{"formula": "aminated monoclinic HfO2(001), with 3.8 bridging NH2 and 3.8 bridging OH per nm², then modified (added HF: 0.9 per nm²)", "case": "recoil ejection of Hf(NH3) from the surface, 19.27 eV recoil of Hf(NH3) as a whole along the outward surface normal, 5 Hf-O and 1 Hf-F bonds to the surface, Hf 2.72 Å below the highest atom, 1.06 nm² cell, 0 K, single trajectory, departing fragment = kicked atoms plus any ligands still attached, minus any atoms that broke away", "xc": "r2SCAN molecular dynamics", "remark": "may be off, as the trajectory didn't conserve energy well", "peak retarding force on the leaving fragment [eV/Å]": 6.74, "Δz at F_max for the departing fragment [angstrom]": 1.57}